Rb3Nb2O6 (I4/mmm); PBEsol with the coupling to phonons; Sommerfeld constant γ: 6.75 mJ/(mol K²)
NiAs-type CoSb (P63/mmc); PBEsol with the coupling to phonons; Sommerfeld constant γ: 3.70 mJ/(mol K²)
orthorhombic ZrSn2 (Fddd, orthorhombic); PBEsol with the coupling to phonons; Sommerfeld constant γ: 3.09 mJ/(mol K²)
hexagonal Ba2AlSi3 (P-6m2, hexagonal); PBEsol with the coupling to phonons; Sommerfeld constant γ: 12.42 mJ/(mol K²)
RaAu2 (P6/mmm); PBEsol with the coupling to phonons; Sommerfeld constant γ: 2.44 mJ/(mol K²)
michenerite (BiPdTe); PBEsol with the coupling to phonons; Sommerfeld constant γ: 4.74 mJ/(mol K²)
NiAs-type PtBi; PBEsol with the coupling to phonons; Sommerfeld constant γ: 3.17 mJ/(mol K²)
hexagonal ReBe2 (P6_3/mmc, hexagonal); PBEsol with the coupling to phonons; Sommerfeld constant γ: 3.38 mJ/(mol K²)